First-principles data

compound; space group; case; functional; remark; result
ordered Hf0.5Zr0.5O2; P21, #4; substitutional Rh on the Hf site (Rh_Hf), ordered alloy; DFT-r2SCAN; the spin is unsure; "unpaired electrons (charge +3) 2; unpaired electrons (charge +2) 3; unpaired electrons (charge +1) 2; unpaired electrons (charge 0) 1; unpaired electrons (charge -1) 0.0; unpaired electrons (charge -2) 1"
cubic La2O3; Ia-3, #206; substitutional N on the O site (N_O); DFT-r2SCAN; -; "unpaired electrons (charge +5) 0.0; unpaired electrons (charge +4) 1; unpaired electrons (charge +3) 0.0; unpaired electrons (charge +2) 1; unpaired electrons (charge 0) 1; unpaired electrons (charge -1) 0.0"
YAG (Al5Y3O12); Ia-3d, #230; substitutional Rh on the Y site (Rh_Y); DFT-r2SCAN; the spin is unsure; "unpaired electrons (charge +2) 0.0; unpaired electrons (charge +1) 1; unpaired electrons (charge 0) 2; unpaired electrons (charge -1) 3; unpaired electrons (charge -2) 0.0; local moment on the Rh atom (charge +1, in its PAW sphere) 0.71 μB"
MgZnO2; Pmc21; Mn on Mg's site, an ordered alloy; DFT-r2SCAN; -; "unpaired electrons (charge +3) 2; unpaired electrons (charge +2) 3; unpaired electrons (charge +1) 4; unpaired electrons (charge 0) 5; local moment on the Mn atom (charge +3, in its PAW sphere) 1.80 μB; local moment on the Mn atom (charge +2, in its PAW sphere) 2.74 μB"
3R-MoS2; -; interstitial C atom (C_i); r²SCAN+rVV10; "the spin is unsure; a lower state may be missing"; "unpaired electrons (charge -1) 1; unpaired electrons (charge -2) 0.0; local moment on the C atom (charge -1, in its PAW sphere) 0.00 μB"
InAlP2; P-4m2; interstitial B; DFT-r2SCAN; "the spin is unsure; a lower state may be missing"; "unpaired electrons (charge +3) 0.0; unpaired electrons (charge +1) 0.0; unpaired electrons (charge 0) 1; unpaired electrons (charge -1) 0.0; unpaired electrons (charge -2) 1; local moment on the B atom (charge 0, in its PAW sphere) 0.27 μB"
antiferroelectric ZrPbO3; -; substitutional Ru on the Zr site (Ru_Zr); DFT-r2SCAN; the spin is unsure; "unpaired electrons (charge -2) 0.0; local moment on the Ru atom (charge +3, in its PAW sphere) 0.76 μB; local moment on the Ru atom (charge +2, in its PAW sphere) 1.43 μB; local moment on the Ru atom (charge +1, in its PAW sphere) 2.02 μB; local moment on the Ru atom (charge 0, in its PAW sphere) 1.50 μB; local moment on the Ru atom (charge -1, in its PAW sphere) 0.84 μB"
rhombohedral Pb2ZrTiO6 (lead zirconium titanium oxide); R3m, #160; substitutional Au on the Zr site (Au_Zr); DFT-r2SCAN; the spin is unsure; "unpaired electrons (charge +1) 0.0; unpaired electrons (charge -2) 1; unpaired electrons (charge -3) 0.0"
WO3; P21/c; Mn on W's site; DFT-r2SCAN; -; "unpaired electrons (charge -2) 3; unpaired electrons (charge -4) 3; local moment on the Mn atom (charge -2, in its PAW sphere) 2.57 μB; local moment on the Mn atom (charge -4, in its PAW sphere) 2.27 μB"
orthorhombic Si2CN4; Aea2, #41; substitutional K on the Si site (K_Si); DFT-r2SCAN; the spin is unsure; "unpaired electrons (charge +3) 0.0; unpaired electrons (charge +1) 2; unpaired electrons (charge -1) 2; unpaired electrons (charge -2) 1; unpaired electrons (charge -3) 0.0; local moment on the K atom (charge +1, in its PAW sphere) 0.00 μB"
monoclinic Al7BN8; Cm, #8; substitutional Re on the Al site (Re_Al), chemically ordered alloy, 4b site, 4 N neighbors, mean bond length 1.90 Å; DFT-r2SCAN; the spin is unsure; "unpaired electrons (charge +4) 0.0; unpaired electrons (charge +3) 1; unpaired electrons (charge +2) 2; unpaired electrons (charge +1) 1; unpaired electrons (charge -1) 3; local moment on the Re atom (charge +3, in its PAW sphere) 0.74 μB"
rhombohedral perovskite AlLaO3; -; substitutional Hf on the Al site (Hf_Al); DFT-r2SCAN; -; "unpaired electrons (charge +1) 0.0; unpaired electrons (charge 0) 1"